formula  space group  system  method  result
wurtzite gallium(III) nitride  -  N–B defect pair (N_i–B_Ga), charge -1, Cs symmetry, atom: the defect's N, with 1 B, 1 N and 1 Ga as neighbours  r2SCAN  single-atom (Einstein) wavenumber (stiffest axis, with all other atoms held) 1001 cm-1; single-atom (Einstein) wavenumber (middle axis, with all other atoms held) 724 cm-1; single-atom (Einstein) wavenumber (softest axis, with all other atoms held) 266 cm-1
baddeleyite-type hafnium dioxide  -  S–Ca defect pair (S_O–Ca_Hf), charge +2, at a 3-fold site of O, C1 symmetry, atom: the defect's S, with 2 O, 4 Hf and 1 Ca as neighbours  PBEsol at r²SCAN's lattice  single-atom (Einstein) wavenumber (stiffest axis, with all other atoms held) 525 cm-1
4H-carborundum  -  O–B defect pair (O_C–B_Si), 4H polytype, charge +1, Cs symmetry, atom: the defect's B, with 3 C as neighbours  r2SCAN  single-atom (Einstein) wavenumber (stiffest axis, with all other atoms held) 757 cm-1; single-atom (Einstein) wavenumber (middle axis, with all other atoms held) 750 cm-1; single-atom (Einstein) wavenumber (softest axis, with all other atoms held) 623 cm-1
c-elemental silicon  -  Se–S defect pair (Se_Si–S_Si), charge +2, C3v symmetry, atom: the defect's S, with 3 Si as neighbours  RPBE at r²SCAN's lattice  single-atom (Einstein) wavenumber (stiffest axis, with all other atoms held, 64-site cell, one k-point) 305 cm-1
MgO  Fm-3m  B on Mg's site, charge +1, C3v symmetry, atom: the defect's B, with 3 O and 3 Mg as neighbours  r2SCAN  single-atom (Einstein) wavenumber (stiffest axis, with all other atoms held) 1003 cm-1; single-atom (Einstein) wavenumber (middle axis, with all other atoms held) 1002 cm-1; single-atom (Einstein) wavenumber (softest axis, with all other atoms held) 645 cm-1
cubic Y2O3  Ia-3  Ge on Y's site next to interstitial H, charge +2, C1 symmetry, atom: the defect's H, with 1 O and 3 Y as neighbours  r2SCAN  single-atom (Einstein) wavenumber (stiffest axis, with all other atoms held) 3210 cm-1; single-atom (Einstein) wavenumber (middle axis, with all other atoms held) 933 cm-1; single-atom (Einstein) wavenumber (softest axis, with all other atoms held) 871 cm-1
wurtzite ZnO  P63mc  Li on Zn's site, charge -1, C3v symmetry, atom: the defect's Li, with 4 O as neighbours  r2SCAN  single-atom (Einstein) wavenumber (stiffest axis, with all other atoms held) 441 cm-1; single-atom (Einstein) wavenumber (middle axis, with all other atoms held) 437 cm-1; single-atom (Einstein) wavenumber (softest axis, with all other atoms held) 424 cm-1
sapphire (aluminium oxide)  -  O–Y defect pair (O_i–Y_Al), charge +1, C1 symmetry, atom: the defect's O, with 1 O, 1 Al and 1 Y as neighbours  r2SCAN  single-atom (Einstein) wavenumber (stiffest axis, with all other atoms held) 830 cm-1; single-atom (Einstein) wavenumber (middle axis, with all other atoms held) 582 cm-1; single-atom (Einstein) wavenumber (softest axis, with all other atoms held) 366 cm-1